First-principles data

## TlIrNbLi (F-43m)
WC results
remark: without LO-TO splitting
ω_max(Γ): 382 cm^-1

## CrN (I4/mmm)
WC results
total magnetic moment per atom: 0.00 μB/atom

## Nb8Re (I4/mmm), at 8 GPa
optB88-vdW results
density of states within about 0.2 eV of the Fermi energy: 1.064 states/eV per atom

## MnTa3O8 (Cm)
PET-OMat-S (machine-learned potential) results
remark: not the ground state
softest optical mode frequency at q = 0 (negative if unstable): 69.30 cm^-1

## In2GaSb3 (C2/c)
DFT (PBEsol) results
density of states within about 0.4 eV of the Fermi energy: 0.565 states/eV per atom
configurational energy (Immm ordering taken as zero): -1.730 meV per atom

## beta-berlinite (AlPO4), under biaxial strain of -1% in the (0001) plane
r2SCAN meta-GGA results
CBM effective mass: 0.54 mₑ

## NpSbS (P4/nmm)
DFT (PBEsol) results
calculated density: 9.784 g/cm^3
average nearest-neighbor distance: 2.739 Å
unit-cell parameter a: 4.013 Å
c-axis lattice parameter: 8.241 Å
average S-site bond length (5 nearest neighbors): 2.833 Å

## Cs2GeClBr3 (Immm), -2% biaxial strain in the (001) plane
SCAN results
directionally averaged hole effective mass (harmonic mean): 0.166 mₑ

## Zn3CdSe3Te (Imm2)
HSE06 hybrid DFT results
unit-cell parameter a: 8.368 Å
b: 8.389 Å
c-axis lattice parameter: 11.84 Å
calculated density: 5.380 g/cm^3
average nearest-neighbor distance: 2.525 Å

## GaNiZr4N2 (P-6m2)
PET-OMat-S (machine-learned potential) results
softest optical mode frequency at q = 0 (negative if unstable): 63.46 cm^-1

## PdInSn4 (P4/mmm)
DFT-LDA results
softest optical mode frequency at q = 0 (negative if unstable): 43.22 cm^-1

## Zn2Sr4N2AsP (Pm)
DFT (PBEsol) results
E_form: -0.87 eV per atom

## Pt2NbSe3Te3 (Cm), external pressure of 4 GPa
rVV10 results
average volume per atom: 23.6 Å³ per atom

## Hf2WSe3Te3 (Cm), external pressure of 4 GPa
rVV10 results
average volume per atom: 24.4 Å³ per atom

## Al2In3PSb4 (C2), under biaxial strain of +1.5% in the (001) plane
r2SCAN meta-GGA results
CBM effective mass: 0.06 mₑ

## Sn2VSe5S (Cm)
rev-vdW-DF2 results
average volume per atom: 24.1 Å³ per atom

## IrRu (Pmma)
DFT-LDA results
remark: doubtful: it includes the strain energy of another functional's geometry
E_form: -0.03 eV per atom

## Co2VNb3Si4 (C2)
DFT (PBEsol) results
remark: without LO-TO splitting
ω_max(Γ): 506 cm^-1

## CdPbSn2Te4 (Cmmm)
DFT (PBEsol) results
G_Hill: 22.32 GPa
E_VRH: 58.13 GPa
isotropic Poisson ratio (VRH): 0.302
longitudinal sound velocity vl (polycrystalline): 3.284 km s⁻¹
isotropic aggregate VS: 1.748 km s⁻¹
Debye temperature from elastic constants: 186.4 K

## Cu4PdU (F-43m)
r2SCAN meta-GGA results
unit-cell parameter a: 6.975 Å
calculated density: 11.72 g/cm^3
average nearest-neighbor distance: 2.597 Å

## Cu4CdMgP4 (C2/m)
r2SCAN meta-GGA results
calculated density: 5.329 g/cm^3
average nearest-neighbor distance: 2.394 Å
unit-cell parameter a: 14.70 Å
b: 3.773 Å
c-axis lattice parameter: 6.425 Å
angle between the a and c axes of the conventional cell: 115.8 degrees

## Al2ZnTa (I4/mmm)
SevenNet-l3i5 (machine-learned potential) results
remark: without LO-TO splitting
ω_max(Γ): 337 cm^-1

## body-centered cubic Ag3PO4, under biaxial strain of +0.75% in the (001) plane
PBE0 results
calculated lowest direct band-gap energy E_dir: 2.629 eV
median photon energy of the optical transitions: 10.95 eV

## TaHfVS6 (R3), same cell size and shape as VHfTaSe6
rev-vdW-DF2 results
density of states within about 0.2 eV of the Fermi energy: 0.546 states/eV per atom
spin polarization P close to the Fermi level: 97.93 %
maximum local spin moment: 1.614 μB